Computed values

HSE06 run on GaAs, Se(As)-Va(Ga) associate, charge -1, spin 1/2, about Cs symmetry, nucleus: As with 3 Ga at 2.43 to 2.47 Å, with the most spin, mean of 2 alike (remark: probably depends on the cell's size) finished: CQ(⁷⁵As) = 47.7 MHz, asymmetry parameter of the electric-field-gradient (EFG) tensor = 0.43, Voronoi spin population of the atom = 0.270 electrons, s-projected spin magnetization within the atom's PAW sphere = 0.019 electrons, p contribution to the site's PAW-sphere spin magnetisation = 0.136 electrons